monoclinic Ta3BiO9 in P2_1/m by DFT-r2SCAN -> modulus of elasticity in shear 82.9 GPa, Young's modulus of elasticity 202 GPa, Poisson's coefficient ν 0.22, density ρ 8.87 g/cm³, incompressibility K 118 GPa, universal anisotropy index A^U 0.69
rhombohedral Al4Pt2Mn in R-3m by DFT-r2SCAN -> modulus of elasticity in shear 73.2 GPa, Young's modulus of elasticity 189 GPa, Poisson's coefficient ν 0.29, density ρ 8.53 g/cm³, incompressibility K 150 GPa, universal anisotropy index A^U 0.59
monoclinic Zn3Ni2Y2 in C2/m by DFT-r2SCAN -> modulus of elasticity in shear 39.6 GPa, Young's modulus of elasticity 104 GPa, Poisson's coefficient ν 0.32, density ρ 6.81 g/cm³, incompressibility K 93.2 GPa, universal anisotropy index A^U 0.77
cubic CrScF6 in Fm-3m by r²SCAN+U -> modulus of elasticity in shear 50.9 GPa, Young's modulus of elasticity 132 GPa, Poisson's coefficient ν 0.30, density ρ 2.92 g/cm³, incompressibility K 110 GPa, universal anisotropy index A^U 4.6